crystal & space group & system & functional & remark & result \\
\hline
GaNaO2 & Pnma, No. 62 & hydrogen at an interstitial site (H_i) & a hydrogen-like model (on r2SCAN+rVV10's band mass) & a hydrogen-like estimate & HSE06 donor ionisation energy of interstitial hydrogen (level below EC) 0.10 eV; deepest defect transition level measured from the nearer of the VBM and CBM (HSE06) 0.10 eV \\
FNb3O12P2 & P2_1/c, No. 14 & hydrogen at an interstitial site (H_i) & the study of a defect in HSE06 (in r2SCAN+rVV10's lattice) & - & HSE06 donor ionisation energy of interstitial hydrogen (level below EC) 0.01 eV; deepest defect transition level measured from the nearer of the VBM and CBM (HSE06) 0.01 eV; HSE06 ΔE_form(H_i, q = +1) at the top of the valence band with the chemical potential taken from H2 gas -3.02 eV \\
Ca3HgMo4O16 & P-4, No. 81 & hydrogen at an interstitial site (H_i) & the study of a defect in HSE06 (with r2SCAN+rVV10's lattice and size correction) & - & HSE06 donor ionisation energy of interstitial hydrogen (level below EC) 0.31 eV; deepest defect transition level measured from the nearer of the VBM and CBM (HSE06) 0.31 eV; HSE06 ΔE_form(H_i, q = +1) at the top of the valence band with the chemical potential taken from H2 gas -2.10 eV \\
O2Ti-II & - & hydrogen at an interstitial site (H_i) & the study of a defect in HSE06 (with r2SCAN+rVV10's lattice and size correction) & - & HSE06 donor ionisation energy of interstitial hydrogen (level below EC) 0.54 eV; deepest defect transition level measured from the nearer of the VBM and CBM (HSE06) 0.54 eV; HSE06 ΔE_form(H_i, q = +1) at the top of the valence band with the chemical potential taken from H2 gas -2.45 eV \\
O7Pm2Sn2 & Fd-3m, No. 227 & hydrogen at an interstitial site (H_i) & the study of a defect in HSE06 (with r2SCAN+rVV10's lattice and size correction) & 4f levels left out & HSE06 donor ionisation energy of interstitial hydrogen (level below EC) 0.69 eV; acceptor transition level of the defect above the valence band maximum (HSE06) 3.86 eV; deepest defect transition level measured from the nearer of the VBM and CBM (HSE06) 0.69 eV; HSE06 ΔE_form(H_i, q = +1) at the top of the valence band with the chemical potential taken from H2 gas -1.70 eV \\
CdPdSn2O6 & Cmmm & interstitial H & a hydrogen-like model (on r2SCAN+rVV10's band mass) & a hydrogen-like estimate & HSE06 donor ionisation energy of interstitial hydrogen (level below EC) 0.03 eV; deepest defect transition level measured from the nearer of the VBM and CBM (HSE06) 0.03 eV \\
Li2HgSiO4 & Pmn21 & interstitial H & a hydrogen-like model (on r2SCAN's band mass) & a hydrogen-like estimate & HSE06 donor ionisation energy of interstitial hydrogen (level below EC) 0.06 eV; deepest defect transition level measured from the nearer of the VBM and CBM (HSE06) 0.06 eV \\
Cd3Cs5F11 & P4/mmm, No. 123 & hydrogen at an interstitial site (H_i) & the study of a defect in HSE06 (with r2SCAN+rVV10's lattice and size correction) & - & HSE06 donor ionisation energy of interstitial hydrogen (level below EC) 0.61 eV; acceptor transition level of the defect above the valence band maximum (HSE06) 5.10 eV; deepest defect transition level measured from the nearer of the VBM and CBM (HSE06) 0.61 eV; HSE06 ΔE_form(H_i, q = +1) at the top of the valence band with the chemical potential taken from H2 gas -3.00 eV \\